AlFe2Mo (space group No. 225), (110) slab, 10.2 Å film | DFT (PBEsol) (remark: not the ground state) | avg. NN distance r_NN: 2.431 Å | geometric slab thickness excluding atomic radii: 8.554 Å | shortest interatomic distance: 2.338 Å
In3Al2YTe6 (space group No. 12) | HSE06 hybrid DFT | near-Fermi-level density of states (DOS, window half-width ≈ 0.4 eV): 0.160 states/eV per atom
TaCu2Al (space group P4mm) | HISS | near-Fermi-level density of states (DOS, window half-width ≈ 0.4 eV): 0.284 states/eV per atom
TaW2VS8 (space group No. 156), point defect Va_W^0 (site 1 of 2), 36-atom cell | PBEsol+DMFT | long-time d-shell moment in the paramagnet (maximum over sites): 0.569 Bohr magnetons | largest instantaneous d-shell moment m_inst: 1.845 Bohr magnetons
FeSi-type AlPt, point defect Nb_Pt, 1 in 16 | AM05 | near-Fermi-level density of states (DOS, window half-width ≈ 0.4 eV): 0.328 states/eV per atom
BiIn (space group No. 187), point defect Hg_In, 1 in 18 | DFT (PBEsol) (remark: doubtful: the cells may differ in a second way, such as a distortion that only some of them made, so their differences needn't come from the stated change) | near-Fermi-level density of states (DOS, window half-width ≈ 0.4 eV): 0.511 states/eV per atom
AcAt3 (space group No. 176) | HSE06 hybrid DFT | calculated minimum direct band gap: 3.226 eV | harmonic mean of the directional hole effective masses: 0.560 mₑ
V3CaO8 (space group No. 12), (110) slab, 9.3 Å film | HSE06 hybrid DFT | CBM depth below vacuum: 4.07 eV
Sn6Ge5Si (space group No. 156), point defect V_Sn^0 (site 6 of 6), 36-atom cell | GAM | near-Fermi-level density of states (DOS, window half-width ≈ 0.4 eV): 0.204 states/eV per atom
Sr2CaPbSe4 (space group P2/m) | DD-r²SCANH | calculated band gap E_g: 3.33 eV
Pb4CaS5 (space group No. 87), point defect Al_Pb, 1 in 12 | vdW-DF2 | substitution energy E_sub: 0.36 eV
ULi4O5 (space group No. 87) | HSE06 hybrid DFT | a: 6.680 Å | cell length c: 4.443 Å | ρ_calc: 5.791 g/cc | avg. NN distance r_NN: 2.017 Å | shortest interatomic distance: 1.994 Å; vs experiment: a = 6.721, c = 4.451 Å (tetragonal)
Ge3Sb2SeTe5 (space group No. 1), point defect Bi_Ge (site 2 of 3), 1 in 9 | PET-MAD-S 1.6 (machine-learned potential) (remark: doubtful: it includes the strain energy of another functional's geometry) | substitution energy E_sub: -0.42 eV
TiZr2N (space group No. 71), (100) slab, 6.6 Å film | HSE06 hybrid DFT | calculated band gap E_g: 0.00 eV
NiBa2F6 (space group No. 164) | SOGGA | calculated band gap E_g: 1.59 eV
NiPd2Co2 (space group No. 160), (11-20) slab, 3.9 Å film | HSE06 hybrid DFT (remark: doubtful: the run may have ended in a false, metastable or unconverged electronic or spin state) | near-Fermi-level density of states (DOS, window half-width ≈ 0.2 eV): 0.190 states/eV per atom | spin polarization around the Fermi energy: 40.03 % | maximum local spin moment: 2.235 Bohr magnetons
Au3Ni8Sc (space group No. 160), point defect Sc_Au^0 (next to 3 Au, 12 Ni and 1 Sc), 36-atom cell, from the pure elements | PET-OMat-S (machine-learned potential) | formation energy: -2.37 eV
stannite Cu2ZnSiTe4 (space group I-42m), Re substituting for Cu, 1 in 10 | PBEsol+SOC (remark: doubtful: the moment doesn't fit the electron count, so bands are partly filled on this k-mesh) | net magnetic moment of the simulation cell (spin only): 1.462 Bohr magnetons | maximum local spin moment: 0.698 Bohr magnetons | largest magnitude of the atomic orbital moment μ_L: 0.104 Bohr magnetons
CsMnVCl6 (space group P312), (11-20) surface, 9.5 Å film | HSE06 hybrid DFT | maximum local spin moment: 4.614 Bohr magnetons
rock-salt KBr (space group No. 225) | HSE06 hybrid DFT | calculated band gap E_g: 5.54 eV; vs experiment: band gap 7.4 eV (rock salt, mostly low-temperature values)
HfP2S6 (space group No. 43), point defect Sn_P, 1 in 8 | MS0 (remark: doubtful: it includes the strain energy of another functional's geometry) | substitution energy E_sub: 1.93 eV
Ga2Ir (space group No. 189) | HISS | near-Fermi-level density of states (DOS, window half-width ≈ 0.4 eV): 0.191 states/eV per atom
CuPt2 (space group No. 166), (0001) slab, 13.2 Å film | DFT (PBEsol) | work function φ: 5.76 eV
Ir3Ru (space group No. 123) | r²SCAN+SOC | mean atomic volume: 14.0 Å³/atom